Task: estimate the RPBE on r2SCAN geometries result for iron diffusion by exchange with a vacancy in hafnium diboride (space group P6/mmm, #191) (substituting for Hf, as a complex with a vacant Hf site) (remark: not checked against measurements; may not be converged with the cell's size).
Answer: solute–vacancy binding energy (positive = attractive) -0.05 eV

Q: What does HSE06 ΔSCF on r2SCAN+rVV10 geometries give for a surface Hf atom (bonded to 5 O, and to Cl of the adsorbate; 0.9 Å below the adsorbate-free surface's top heavy atom; one of 2 alike) beside intact adsorbed SiCl4 on clean (001)-oriented monoclinic HfO₂ surface (surface coverage 0.95 nm⁻²) (remark: its lab check passed, but had no case like this; the surface is metastable, as it has a lower form; at best metastable, as a reacted form is lower; less sure for a transition metal in a compound)?
A: The hafnium 4f7/2 core-electron binding energy shift (ΔCEBE) from the same level in the substrate is 0.16 eV.

Task: estimate the HSE06 ΔSCF result for a Hf atom (bonded to 6 O at 2.03 to 2.36 Å; 3.1 Å from the defect's centre; 0.5 Å into the amorphous HfO2 from the interface) at an O vacancy with added N (charge +4; spin moment 1 μB; 0.3 Å into the amorphous In2O3 from the interface) in a stack of non-crystalline HfO₂ layer over a non-crystalline In₂O₃ underlayer (remark: atoms' shifts narrowly missed their lab check; one small model of the interface; the mean of any spin-split line; includes a wider rearrangement of the stack; atoms move off their sites; the frozen core made Hf's shifts 21% too large in test molecules).
Answer: Hf 4f binding energy shift relative to the average inside the defect-free amorphous HfO₂ 0.62 eV

Q: What does r2SCAN+rVV10 give for the reaction Si-OH + CH3OH → Si-OCH3 + H2O of one molecule with one Si-OH bond in SiO₂ (amorphous, Si:OH = 6:1, model formula Si₃₆O₇₅H₆) (at one 1.61 Å bond picked for a low transition state, with the attacked Si bonded to 4 O, and the leaving O to 1 H and 1 Si at an angle of 120° to the bond, at the transition state) (remark: the glass is a bond-switching model)?
A: The Bader atomic charge Q of the attacked silicon centre is 3.26 e, the net Bader charge on the departing O is -1.35 e, the Bader charge q of the O from the incoming molecule is -1.35 e and the partial charge (Bader) on the transferred H is 0.65 e.

Q: What does one-shot HSE06 on r2SCAN+rVV10 orbitals and geometries give for an isolated ZnO(0001) slab of 7 cation planes built from the P6_3mc wurtzite phase (2×2 lateral cell, 2 adsorbed OH⁻ on the positive polar face and 2 H⁺ on the negative one, 1 Ca on Zn sites per 36 Å² in the central layers of the film) (remark: not checked against measurements; sensitive to the arrangement of H; the k-mesh can miss a band edge)?
A: The IE (positive polar face) is 5.32 eV, the IP (P⁻ surface) is 5.93 eV, the EA (positive polar face) is 2.57 eV, the electron affinity (negative polarization face) is 3.17 eV and the calculated energy band gap (counting any surface states) is 2.75 eV.

Q: What does PBEsol on r2SCAN geometries give for an extra La atom in amorphous W4N (relaxed from the largest voids, mean over sites) (remark: not checked against measurements; a learned potential made the glass)?
A: The incorporation energy with respect to bulk La is 1.65 eV.

Q: What does HSE06 hybrid DFT give for the Hf_Al–Sr_La complex in rhombohedral lanthanum aluminium oxide (minimum-energy configuration at every charge state) (remark: rough, as the host's stress is far from linear; the supercell may bias an open shell's anisotropy; not checked against measurements)?
A: The sensitivity of the defect formation energy to biaxial tensile strain in the (001) plane, charge state +2, electron chemical potential at the VBM is -374 meV/%, the strain sensitivity of the defect formation energy under [100] uniaxial tensile stress, signed minimum over orientations (q = +2, Fermi level at VBM) is -142 meV/% and the formation energy change per unit tensile strain under [100] uniaxial stress, highest value over orientations, q = +2, EF at the valence band maximum is -50 meV/%.

Q: What does HSE06 hybrid DFT give for an As vacancy near the interface of HfO2 on Ga-terminated GaAs(001) (7.6 Å into the GaAs from interface 1, the upper cation-terminated (001) face of GaAs against HfO2, at a site bonded to 4 Ga) (remark: one site in one model)?
A: The total spin magnetic moment (q = +3) is 0.00 μ_B and the shortest Ga-Ga distance across the vacancy in charge state +3 is 4.75 angstrom.

Q: What does DFT (PBEsol) give for Sn migration by the interstitial mechanism in cubic Y2O3 (space group Ia-3) (path: the lowest for long-range travel, charge +4) (remark: not checked against measurements)?
A: The lowest principal component of the activation elastic dipole tensor, transition state minus the orientation average of the ground state (positive if the crystal expands) is -8.4 eV, the second-largest eigenvalue of the migration dipole tensor P_sad − ⟨Pgs⟩, ground state averaged over its orientations, positive sign for dilation is 8.2 eV and the maximum eigenvalue of the elastic dipole difference P_saddle − ⟨Pgs⟩, with ⟨ ⟩ the average over orientations (positive = expansive) is 21.2 eV.

Q: What does rev-vdW-DF2 give for the reaction SiH4* + I* → SiH3* + HI* on Si-terminated Mo5Si3(110) (remark: this method missed its lab check; the barrier may be too low, as DFT didn't follow the whole path; a much lower path may exist)?
A: The transition-state energy relative to the separately adsorbed reactants is 2.37 eV.

Q: What does r2SCAN+rVV10 give for wurtzite GaN with Ca on 33.3% of the cation sites and Nb on 16.7% of the cation sites (stress-free, one quasi-random Ga24Ca16Nb8N48 cell, uniform polarization reversal through the layered hexagonal structure) (remark: this method missed its lab check; real films switch at far lower fields)?
A: The intrinsic coercive field for forward switching, from the steepest slope of the energy path is 14.2 MV/cm and the backward-switching intrinsic Ec, from the steepest gradient of the energy–polarization path is 16.9 MV/cm.

Q: What does r2SCAN+rVV10 give for the reaction Cr(NMe2)* + F* + HNMe2(g) → Cr(NMe2)2* + HF(g) at a top Cr atom (originally bonded to 5 F) on CrF3(01-12) at its fivefold site (1.27 nm² cell) (remark: not checked against measurements; a ligand is more a radical than an anion; a state may be metastable; another spin state is close in energy; electrons also move or pair; includes a change of distant moments; its electronic state is in doubt)?
A: The reaction energy of ligand uptake is 1.03 eV.

Q: What does HSE06 hybrid DFT give for the As_N–Mn_Ga complex in gallium mononitride (charge -1, spin 5/2, about C3v symmetry, nucleus: Mn with 3 N at 2.05 Å and 1 As at 2.35 Å, part of the defect and with the most spin) (remark: transition-metal guests' couplings missed their lab check; the orbital term is left out, and may be large)?
A: The manganese-55 hyperfine tensor eigenvalue closest to zero is -86.2 MHz, the principal value of A(⁵⁵Mn) with the second-largest magnitude is -86.2 MHz, the A(⁵⁵Mn) principal value of largest magnitude is -92.8 MHz and the core contribution to the isotropic hyperfine coupling A_iso(⁵⁵Mn) is -218 MHz.

Q: What does LAK on r2SCAN geometries give for an O atom (neighbours Zn at 1.92 Å (which has 5 O), Zn at 1.94 Å (4 O), Ga at 1.95 Å (4 O), Zn at 2.02 Å (4 O); 3.64 Å from the defect) at interstitial H (charge -1; as H on metal; nearest metals Zn at 1.6 Å, Ga at 1.7 Å, Ga at 3.1 Å, Zn at 3.2 Å and Zn at 3.4 Å) in gallium zinc oxide (amorphous, 1 Ga per 5 Zn) (remark: such values missed their lab check; a learned potential made the glass; usually not the lowest form at this charge)?
A: The ¹⁷O C_Q is 1.58 MHz and the asymmetry ηQ of the quadrupole coupling tensor is 0.52.

Q: What does HSE06-D3(BJ)//r2SCAN+rVV10 give for the etch step (*O)SiF3 + NF3(g) → *ONF2 + SiF4(g) (NF3 breaking the last Si-O back bond; once the site has reacted with 2 HF) on amorphous SiO₂ with a surface F coverage of 4.1 nm⁻² (Si site, reactant r(Si-F) = 1.56, 1.57, 1.57 Å and r(Si-O) = 1.60 Å, rupture of the 1.60 Å bond, A_cell = 1.45 nm²) (remark: not checked against measurements; one patch of a glass that a learned potential made; one site of one small amorphous model; the surface is metastable, as it has a lower form)?
A: The energy change on adsorption of the intact reactant (negative if bound) is -0.12 eV and the E_rxn (non-interacting products minus non-interacting reactants) is -0.23 eV.

Task: estimate the r2SCAN on r2SCAN+rVV10 geometries result for a surface Ti atom (bonded to 2 F and 4 O, and to O of the adsorbate; 1.5 Å below the adsorbate-free surface's top heavy atom) beside intact adsorbed MeOH on fluorinated anatase TiO₂(101) surface holding 5.2 bridging and 5.2 terminal F per nm² (surface coverage 0.86 nm⁻²).
Answer: ground-state Bader charge of Ti 2.38 e and Bader charge on core-ionised Ti, counting the hole's positive charge 2.17 e

Task: estimate the transition-state theory on rev-vdW-DF2 on r2SCAN+rVV10 geometries result for an isolated H atom on free-standing graphene containing a 21.8° tilt GB composed of five- and seven-membered rings (remark: not checked against measurements; bonds of the sheet break open; the atom probably desorbs more easily than it passes; rough, by a factor of ten or more; no tunnelling).
Answer: log10 of the hopping rate in 1/s over the barrier through the sheet, from the landing position at 25 °C -37.1 and log10 of the hopping rate in 1/s over the barrier through the sheet, from the landing position at 400 °C -9.0

Q: What does G0W0@ωB97X-D3(BJ)//ωB97X-D3(BJ) give for gaseous Zr(OMe)4(SMe2) (name: (dimethyl sulfide)tetramethoxozirconium) (remark: not checked against measurements)?
A: The negative of the energy of occupied level 1 relative to vacuum, counted from the highest, degenerate levels grouped is 9.1 eV, the negative of the energy of occupied level 2 relative to vacuum, counted from the highest, degenerate levels grouped is 9.6 eV, the negative of the energy of occupied level 3 relative to vacuum, counted from the highest, degenerate levels grouped is 10.0 eV, the negative of the energy of occupied level 4 relative to vacuum, counted from the highest, degenerate levels grouped is 10.3 eV, the negative of the energy of occupied level 5 relative to vacuum, counted from the highest, degenerate levels grouped is 10.7 eV and the negative of the energy of occupied level 6 relative to vacuum, counted from the highest, degenerate levels grouped is 11.8 eV.

Task: estimate the ωB97X-V result for the reactant complex of the gas-phase ligand exchange NiH(tmeda)Cl + BH3 → NiH2(tmeda) + BH2Cl (triplet; tmeda: tetramethylethylenediamine).
Answer: net Hirshfeld charge on the first reactant moiety 0.29 e and α minus β electron population on the first reactant's atoms 1.85

Q: What does optB86b-vdW on r2SCAN geometries give for bismuth diffusion by exchange with a vacancy in AlTiN₂ (space group I4₁/amd, #141) (alloy with ordered site occupancy, diffusing atom at a N lattice site, forming a pair with a missing N atom) (remark: the same calculation in r2SCAN missed its lab check; diffusion in real samples may be far faster)?
A: The Ea for diffusion, equilibrium cv, vs. N₂ is 6.28 eV.

Q: What does r2SCAN with semicore states give for an O atom (bonded to 2 In, 1 Ga and 1 Zn at 1.97 to 2.41 Å) in amorphous In-Ga-Zn-O (In:Ga:Zn = 2:3:1) (pristine, quenched model 4) (remark: such values missed their lab check; a learned potential made the glass)?
A: The ¹⁷O C_Q is 5.67 MHz.

Q: What does HSE06 + one-dimensional multiphonon theory give for scandium at the silicon position next to vanadium at the silicon position in 4H-carborundum (Si(k) and Si(k) sites, total magnetization 0 μ_B (q = 0) and 1 μ_B (q = -1), metastable structure at q = 0) (remark: other routes probably dominate; such values missed their lab check badly, and real capture can be far faster)?
A: The direct MPE hole capture cross section at 150 K (initial charge -1) is 1.4e-20 cm², the direct MPE hole capture cross section at 450 K (initial charge -1) is 1.4e-20 cm², the direct multiphonon hole capture coefficient at 300 K for the defect in charge state -1 is 9.3e-14 cm³/s and the thermal activation energy of σp near 300 K, hole capture by the defect in charge state -1 is 0.00 eV.

Task: estimate the ωB97M-V//r2SCAN+rVV10 result for atomic N adsorbed on InP(100)-(2×2), ending in P dimers with one H each (coverage 0.72 per nm², reacted: NH (with H from the surface, on In and P)) (remark: not checked against measurements; other products may be lower).
Answer: adsorption energy with surface reaction, referenced to the gas-phase molecule (exothermic negative) -4.03 eV

Q: What does r2SCAN meta-GGA give for an O atom (bonded to 3 In; to 4 In without the defect; 3.16 Å from the defect) at interstitial H (charge +1; as a hydroxyl; nearest metals In at 2.6 Å, In at 2.7 Å, In at 2.7 Å, In at 2.9 Å and In at 2.9 Å) in amorphous In2O3 (remark: not checked against measurements; a learned potential made the glass; without the cell's charged background, about 0.2 eV higher per unit of positive charge; with the core hole its sign may differ)?
A: The O 1s binding energy shift in the initial-state approximation, relative to the O mean in the pristine film is -0.02 eV and the initial-state ΔBE(O 1s) vs. the same atom without the defect is 0.13 eV.